Calculated properties

| Compound | Symmetry | System | Theory | Remark | Result |
|---|---|---|---|---|---|
| Ca5Ga2Al | Fmmm | substitutional zinc on the gallium site, 1 out of 8 | DFT (PBEsol) | - | N(E) within ~0.4 eV of EF 0.880 states/eV per atom |
| Cr2Co5Ir | I4/mmm | - | HISS | doubtful: the cell isn't fully relaxed | total magnetic moment per atom 2.1 μB per atom |